The (001) surface of wolframite InTaO4 in P2/c (5.2 Å film) was studied in r2SCAN+rVV10, where its VBM depth below vacuum equals 7.21 eV. Within GGA-PBE, AlGa2B3P6 in Cm is found to have a bulk elastic modulus of 103 GPa. Within GGA-PBEsol, the (010) surface of Ti3MoCN in Imm2 (6.3 Å film) is found to have a surface formation energy of 2.16 J m⁻². Bismuth incorporated on the tin sublattice in tetragonal barium tetrafluorostannate (1 out of 4) was studied in PBE+D3(BJ), where its a equals 4.419 Å, its c equals 10.49 Å, its ⟨d⟩ from the doped site to its 5 NNs equals 2.332 Å and its ΔV_atom/V_atom equals -2.550 %. Experimentally, bulk SiC (2H, P63mc) has a band gap of 3.33 eV (indirect). Within HSE06@PBE, a 2H-silicon carbide(10-10) slab (H-terminated 10.7 Å slab) is found to have a calculated electronic band gap of 3.74 eV. Experiment gives InSb (F-43m) a = 6.48 Å (300 K) and a density of 5780 kg/m³ (zincblende, 298 K). zinc-blende InSb in F-43m was studied in GGA-PBE, where its a equals 6.636 Å, its calculated density equals 5.377 g cm⁻³, its mean nearest-neighbour (NN) spacing equals 2.873 Å and its minimum distance between any two atoms equals 2.873 Å. A two-dimensional structure of Ge2Sb2Se5 in P-3m1 (2 ML) was studied in r2SCAN+rVV10, where its cleaving energy equals 0.31 J m⁻². Within GGA-PBE, Ba4AlFeNb2O12 in Amm2 is found to have a formation energy from the elements of -2.72 eV per atom. Within HSE06@PBE, a neutral aluminum-on-yttrium antisite defect in YAl2N3 in P-3m1 (24-atom supercell) is found to have a calculated maximum bandgap in the neighbourhood of the Fermi energy of 2.426 eV and a calculated E_LUMO − E_HOMO of 2.426 eV. Within r2SCAN+rVV10, a sheet of HfPtSe3Te in Pm (2 layers) (remark: doubtful) is found to have a CBM depth below vacuum of 4.68 eV. Within optB88-vdW, Ge3Si11C2 in Cm (remark: doubtful: it includes the strain energy of another functional's geometry) is found to have a formation energy from the elements of 0.24 eV per atom. Tantalum incorporated on the hafnium sublattice in Hf2CO in R-3m (1 out of 14) was studied in GGA-PBEsol, where its DOS within ~0.4 eV of EF equals 0.284 states/eV per atom.